Simulation summary

When FeMnGe2 (P21, monoclinic) (ε_[100] = -0.8%, uniaxial) is calculated with GGA-PBE, the largest Mn–ligand distance in the first coordination shell is 2.904 Å and the mean ε_trans is 0.206 %.
We ran GGA-PBE on RuFe2Mn3As3 (Amm2, orthorhombic) and found that its largest Mn–ligand distance in the first coordination shell is 2.881 Å.
We ran GGA-PBEsol on Ni3Fe2Mn (Pmmm, orthorhombic) (+0.75% equibiaxial strain in (100)) and found that its largest Mn–ligand distance in the first coordination shell is 2.493 Å and its εzz (z normal to the (100) plane) is -0.302 %.
When manganese telluride (MnTe) (Cmcm, orthorhombic) (ε_[010] = -3%, uniaxial) is calculated with GGA-PBEsol, the largest Mn–ligand distance in the first coordination shell is 2.937 Å and the mean ε_trans is 1.539 %.